{"compound": "film of Bi₂Te₂S(0001) (R3̄m) on CaTiSiO₅(100) (P2₁/c)", "method": "r2SCAN+rVV10", "work of separation (WoS) [J m⁻²]": 0.339, "closest atomic contact across the interface [Å]": 3.10, "interface dipole [eV]": -0.0344}
{"compound": "Cmcm TaB(010) on P213 CoSi(110)", "method": "r2SCAN+rVV10", "work of separation (WoS) [J m⁻²]": 4.63, "closest atomic contact across the interface [Å]": 2.26, "work function difference (TaB minus CoSi) [eV]": -0.589}
{"compound": "I4/mcm TlSe(110) on F-43m InP(110)", "method": "r2SCAN+rVV10", "work of separation (WoS) [J m⁻²]": 0.590, "closest atomic contact across the interface [Å]": 2.76, "interface dipole [eV]": -0.930}
{"compound": "film of TiN(100) (Fm3̄m) on HfRu(100) (Pm3̄m)", "method": "r2SCAN+rVV10", "work of separation (WoS) [J m⁻²]": 2.93, "closest atomic contact across the interface [Å]": 2.24, "work function difference (TiN minus HfRu) [eV]": -1.20}
{"compound": "P63/mmc InSe(0001) on P4/nmm NdOCl(001)", "method": "r2SCAN+rVV10", "work of separation (WoS) [J m⁻²]": 0.192, "closest atomic contact across the interface [Å]": 3.50, "interface dipole [eV]": -0.0362}
{"compound": "Cmcm ScGe(010) on P42/mbc PdSe(001)", "method": "r2SCAN+rVV10", "remark": "this method failed a lab check: work of separation", "work of separation (WoS) [J m⁻²]": 2.20}
{"compound": "film of LiGa(111) (Fd3̄m) on Pt(111) (Fm3̄m)", "method": "r2SCAN+rVV10", "work of separation (WoS) [J m⁻²]": 3.07, "closest atomic contact across the interface [Å]": 2.50, "work function difference (LiGa minus Pt) [eV]": -2.83}
{"compound": "Amm2 BaTiO3(010) on F-43m GaN(110)", "method": "r2SCAN+rVV10", "work of separation (WoS) [J m⁻²]": 1.28, "closest atomic contact across the interface [Å]": 1.92}
{"compound": "Pnma LaFeO3(100) on Pm-3m SrTiO3(110)", "method": "r2SCAN+rVV10", "work of separation (WoS) [J m⁻²]": 2.90, "closest atomic contact across the interface [Å]": 1.91, "interface dipole [eV]": 0.132}
{"compound": "Pm-3m SmRh(111) on Fm-3m Cu(111)", "method": "r2SCAN+rVV10", "work of separation (WoS) [J m⁻²]": 3.11, "closest atomic contact across the interface [Å]": 2.52, "work function difference (SmRh minus Cu) [eV]": -1.06}
{"compound": "film of In₂Se₃(101̄0) (P6₁) on RbDyS₂(0001) (R3̄m)", "method": "r2SCAN+rVV10", "work of separation (WoS) [J m⁻²]": 0.665, "closest atomic contact across the interface [Å]": 2.53, "interface dipole [eV]": 4.03}
{"compound": "film of ZrH₂(101) (I4/mmm) on ScAl₃C₃(0001) (P6₃/mmc), coincidence cell 2", "method": "r2SCAN+rVV10", "remark": "this method failed a lab check: work of separation", "work of separation (WoS) [J m⁻²]": 1.46}
{"compound": "film of GeS(100) (Pnma) on LiF(100) (Fm3̄m)", "method": "r2SCAN+rVV10", "work of separation (WoS) [J m⁻²]": 0.300, "closest atomic contact across the interface [Å]": 2.97, "interface dipole [eV]": 0.205}
{"compound": "film of In(110) (I4/mmm) on Nb₃Te₄(101̄0) (P6₃/m)", "method": "r2SCAN+rVV10", "work of separation (WoS) [J m⁻²]": 1.18, "closest atomic contact across the interface [Å]": 2.88}
{"compound": "film of InNbO₄(010) (P2/c) on Sr₂Ge(100) (Pnma)", "method": "r2SCAN+rVV10", "work of separation (WoS) [J m⁻²]": 1.56, "closest atomic contact across the interface [Å]": 2.38, "interface dipole [eV]": 1.60}
{"compound": "P63/mmc Ru(0001) on P6/mmm BaAg5(0001)", "method": "r2SCAN+rVV10", "work of separation (WoS) [J m⁻²]": 2.72, "closest atomic contact across the interface [Å]": 2.64, "work function difference (Ru minus BaAg₅) [eV]": 0.830}